r2SCAN predicts that Mg4Mo3WN8 in Imm2 (-3% biaxial strain in the (001) plane, other dimensions held) has a ⟨dNN⟩ of 2.082 angstrom, a shortest N nearest-neighbour distance of 2.079 angstrom and a longest N–neighbour distance in the first coordination sphere of 2.126 angstrom.